compound & symmetry & case & method & remark & top zone-centre optical mode [cm⁻¹] \\
\hline
ordered Cd$_{0.5}$Hg$_{0.5}$Se & P3m1 & +2.4% strain along the [1$\bar{1}$00] axis, no transverse cell relaxation & PET-OMAD-S (machine-learned potential) & without LO-TO splitting & 173 \\